DFT results

Formula; Symmetry; Case; Functional; Density of electronic states g(E) within roughly 0.4 eV on either side of the Fermi level [states/eV per atom]
Pt₄Rh₇Ru; P3̄m1; gold incorporated on the rhodium sublattice (Au_Rh) (site 4 of 4), x_Au = 3.57%; r²SCAN; 1.397